With r²SCAN+U, we obtain for monoclinic HfV2O6 (hafnium vanadium oxide) (space group #8) (remark: without LO-TO splitting) a highest zone-center phonon frequency of 829 cm⁻¹.
Calculations on orthorhombic In2IrO6 (indium iridium oxide) (space group #58) with r2SCAN meta-GGA (remark: without LO-TO splitting) yield a highest zone-center phonon frequency of 734 cm⁻¹.
Calculations on CdCl2-type cadmium dibromide with r²SCAN+rVV10 (remark: without LO-TO splitting) yield a highest zone-center phonon frequency of 164 cm⁻¹.
Calculations on monoclinic CaMnO6Si2 (space group #15) with PBEsol+U (remark: without LO-TO splitting) yield a highest zone-center phonon frequency of 1030 cm⁻¹.
With PBEsol+U, we obtain for orthorhombic copper divanadate (space group #43) (remark: without LO-TO splitting) a highest zone-center phonon frequency of 994 cm⁻¹.
With r2SCAN meta-GGA, we obtain for orthorhombic Cd3BeO4 (cadmium beryllium oxide) (space group #31) (remark: without LO-TO splitting) a highest zone-center phonon frequency of 711 cm⁻¹.
With r2SCAN meta-GGA, we obtain for orthorhombic Al3Ca2H3O8 (space group #64) (remark: without LO-TO splitting) a highest zone-center phonon frequency of 3816 cm⁻¹.
With r²SCAN+rVV10, we obtain for rhombohedral CrZr3S8 (chromium zirconium sulfide) (space group #166) (remark: without LO-TO splitting) a highest zone-center phonon frequency of 331 cm⁻¹.
With r²SCAN+U, we obtain for rhombohedral BaCoO8P2 (space group #148) (remark: without LO-TO splitting) a highest zone-center phonon frequency of 1108 cm⁻¹.
Calculations on monoclinic LaMoO5 (lanthanum molybdenum oxide) (space group #14) with r2SCAN meta-GGA (remark: has imaginary modes; without LO-TO splitting) yield a highest zone-center phonon frequency of 968 cm⁻¹.
Calculations on orthorhombic AgIrF7 (silver iridium fluoride) (space group #62) with PBEsol+U (remark: without LO-TO splitting) yield a highest zone-center phonon frequency of 700 cm⁻¹.
With r2SCAN meta-GGA, we obtain for HfCuGe (space group I4/mmm) (remark: without LO-TO splitting) a highest zone-center phonon frequency of 239 cm⁻¹.
Calculations on orthorhombic Si2Te (space group #63) with r²SCAN+rVV10 (remark: without LO-TO splitting) yield a highest zone-center phonon frequency of 495 cm⁻¹.
Calculations on antiperovskite Mg3AsN (space group Pm-3m) with r2SCAN meta-GGA (remark: has imaginary modes; without LO-TO splitting) yield a highest zone-center phonon frequency of 560 cm⁻¹.
Calculations on half-Heusler DyPtSb with r2SCAN meta-GGA (remark: without LO-TO splitting) yield a highest zone-center phonon frequency of 152 cm⁻¹.
With r²SCAN+U, we obtain for triclinic NiO24P6W3 (space group #1) (remark: without LO-TO splitting) a highest zone-center phonon frequency of 1321 cm⁻¹.